AM05 run on Al2 Co1 Ni3 (P2/m, #10) (remark: doubtful: it includes the strain energy of another functional's geometry) finished: formation energy from the elements = -0.41 eV atom⁻¹
r2SCAN run on Ba1 Bi1 I1 O2 (I4mm, #107) finished: computed band gap = 2.36 eV